Computed values

With LAK on r2SCAN geometries, we obtain for an O atom (bonded to 3 Ga; 3.10 Å from the defect) at interstitial H (charge +1; as a hydroxyl; nearest metals Ga at 2.4 Å, Ga at 2.5 Å, Ga at 2.6 Å, Ga at 2.7 Å and Ga at 3.2 Å) in a-Ga$_2$O$_3$ (remark: such values missed their lab check; a learned potential made the glass) a quadrupole coupling C_Q of ¹⁷O of 4.96 MHz. With HSE06 on r2SCAN geometries, we obtain for an O atom (bonded to 3 In and 1 Zn; 3.46 Å from the defect) at an O vacancy holding one H (charge -1; as H on metal; the missing O was bonded to 2 In, 1 Ga and 1 Zn; nearest metals Zn at 1.8 Å, In at 1.8 Å, Zn at 2.5 Å, In at 2.7 Å and In at 3.5 Å) in a-InGaZnO (In:Ga:Zn = 4:1:1) (remark: such values missed their lab check; a learned potential made the glass; it may ionize in a larger cell; metals trap two of the electrons, and in HSE06 such forms are almost never as stable as charge +1) a quadrupole coupling C_Q of ¹⁷O of 2.71 MHz. With LAK on r2SCAN geometries, we obtain for an O atom (bonded to 3 In and 1 Zn; 2.76 Å from the defect) at an O vacancy holding two H (charge 0; as two H on metals; the missing O was bonded to 3 In and 1 Zn; nearest metals In at 2.1 Å, In at 2.3 Å, Zn at 2.3 Å, In at 2.4 Å and Zn at 2.9 Å) in amorphous InGaZnO4 (remark: such values missed their lab check; a learned potential made the glass; includes a lasting rearrangement of the glass) a quadrupole coupling C_Q of ¹⁷O of 1.50 MHz. With HSE06 on r2SCAN geometries, we obtain for an O atom (bonded to 3 In and 1 Zn; 3.95 Å from the defect) at an O vacancy holding one H (charge +1; as H on metal; the missing O was bonded to 3 In and 1 Zn; nearest metals Zn at 2.0 Å, In at 2.1 Å, In at 2.2 Å, In at 2.7 Å and Zn at 2.8 Å) in amorphous In-Zn oxide (In:Zn = 1:3) (remark: such values missed their lab check; a learned potential made the glass) a quadrupole coupling C_Q of ¹⁷O of -4.29 MHz.